Simulation summary

bare monoclinic ZrO2(-111), C atom (bonded to 3 H and Si; one of 3 alike) of intact adsorbed SiHMe3, coverage 0.75 per nm²; r2SCAN ΔSCF on r2SCAN+rVV10 geometries (remark: not checked against measurements; at best metastable, as a reacted form is lower); core-level C 1s binding-energy shift (relative to C bonded to 3 H and Si in gaseous SiHMe3) -0.24 eV; initial-state part of the C 1s shift (relative to C bonded to 3 H and Si in gaseous SiHMe3) 0.78 eV; final-state (screening) part of the C 1s shift (relative to C bonded to 3 H and Si in gaseous SiHMe3) -1.02 eV
bare Ir(111), C atom (in C2H5N; bonded to 2 H and N, and to Ir of the surface) of the adsorbed product of the step NMe2* → MeN=CH2* + H* (earlier: NMe2 is adsorbed alone), coverage 0.98 per nm²; RPBE ΔSCF on r2SCAN+rVV10 geometries (remark: not checked against measurements; the product may have lower forms); core-level C 1s binding-energy shift (relative to C bonded to 3 H and N in gaseous HNMe2, after adding the adsorbate-free surface's work function) -1.92 eV